YPd9In2 in P4/mmm, silver-for-palladium substitution (site 4 of 4), 1 in 18
functional: r2SCAN
density of states within about 0.4 eV of the Fermi level: 0.548 states/eV per atom

L12 Pt3Ag in Pm-3m, Nb substituting for Pt, 1 in 24
functional: HSE06
density of states within about 0.4 eV of the Fermi level: 0.537 states/eV per atom

TiCoNiZn in F-43m
functional: LDA
density of states within about 0.4 eV of the Fermi level: 0.763 states/eV per atom

Ta2IrGa3 in P63/mmc, niobium-for-tantalum substitution, 1 in 12
functional: PBEsol
density of states within about 0.4 eV of the Fermi level: 0.486 states/eV per atom

half-Heusler TmPtSb
functional: TM
density of states within about 0.4 eV of the Fermi level: 1.735 states/eV per atom
spin polarisation near the Fermi level: -80.61 %
largest spin moment on one atom: 1.617 μB

NbRuCoAg in Pmmm, platinum-for-ruthenium substitution, 25% Pt
functional: MS1
density of states within about 0.4 eV of the Fermi level: 0.614 states/eV per atom
spin polarisation near the Fermi level: 8.18 %
net spin moment of the cell: 4.958 μB
largest spin moment on one atom: 1.506 μB

Rh14CuAl in P4/mmm, neutral Cu-on-Rh antisite (site 2 of 5), 32-atom cell
functional: LDA
density of states within about 0.4 eV of the Fermi level: 1.335 states/eV per atom

Ba4SrCa2 in R-3m
functional: OFR2
density of states within about 0.4 eV of the Fermi level: 1.444 states/eV per atom

ZrTa5Mo6 in C2/m, neutral missing tantalum atom (site 2 of 3), 24-atom cell
functional: optB88-vdW
density of states within about 0.4 eV of the Fermi level: 0.967 states/eV per atom

NaPdTl2F6 in I4/mmm, germanium-for-thallium substitution, 1 in 6
functional: r2SCAN
remark: doubtful: the average over energy may be far from the value at the Fermi level itself, and can even change the other way
density of states within about 0.4 eV of the Fermi level: 0.215 states/eV per atom

Mg4As3 in I-43d, lead-for-magnesium substitution, 1 in 16
functional: vdW-DF3-opt2
density of states within about 0.4 eV of the Fermi level: 0.497 states/eV per atom

Mn3FeNi12 in Cmmm, neutral missing nickel atom (site 3 of 5), 32-atom cell
functional: BEEF-vdW
density of states within about 0.4 eV of the Fermi level: 0.943 states/eV per atom
spin polarisation near the Fermi level: -15.12 %
net spin moment of the cell: 39.17 μB
largest spin moment on one atom: 3.444 μB